Simulation summary

Crystal; Symmetry; observed; Functional; Remark; Result
GaCuSeS (010); Cc; -; DFT-r2SCAN; -; surface energy 0.5 J/m2
MgAg2SiSe4; I-4; -; DFT-r2SCAN; -; ε_inf 6.18
Al3Ca3SbSi2O14; P321; -; DFT-HSE06; -; "theoretical smallest direct gap 6.13 eV; theoretical band gap including spin-orbit coupling 5.99 eV"
YCo9Si4; I4/mcm; -; r2SCAN, under hydrostatic pressure; -; hydrostatic bulk modulus 199 GPa
NbTa2Te6; C2/m; -; r2SCAN+rVV10; -; bulk modulus B 40 GPa
La2LiCsS4; Cmcm; -; r2SCAN+rVV10; -; "G-modulus 24 GPa; modulus of elasticity 61 GPa"
Al4Fe3Mn2; I4/mmm; -; DFT-r2SCAN; not an altermagnet; "current spin polarization P (maximized over direction) 0.00 %; maximum altermagnetic spin splitting 0.00 eV; mean altermagnetic band splitting 0.000 eV"
hexagonal gadolinium indate; -; -; DFT-r2SCAN; the magnetic order is undecided; magnetization M 0.5 μ_B/atom
SrHgO2; R-3m; -; DFT-r2SCAN; -; bulk modulus B 63 GPa
NbCaO4 (221); P-1; -; DFT-r2SCAN; -; surface energy 0.8 J/m2
CuGd2CsTe4; C2/m; -; DFT-r2SCAN; the magnetic order is undecided; "largest atomic magnetic moment 7.03 μ_B; μ_0M_s 0.10 T; ferromagnetic stabilization energy relative to the lowest competing magnetic order -2 meV per magnetic atom"
CdLi2GeSe4; I-4; CdLi2GeSe4 (orthorhombic): band gap = 2.5 eV; DFT-r2SCAN; -; theoretical band gap Eg 2.3 eV
OsCa2H6; Fm-3m; -; DFT-r2SCAN; -; volume 10 Å^3/atom
La3SbN2; Pmmn; -; GW (G₀W₀@HSE06); -; theoretical band gap Eg 0.3 eV
BeTa2Si; P21/m; -; DFT-r2SCAN; -; magnetization M 0.0 μ_B/atom
Sn4Sm3Pr2; P21/c; -; DFT-HSE06; 4f levels left out; theoretical band gap Eg 0.0 eV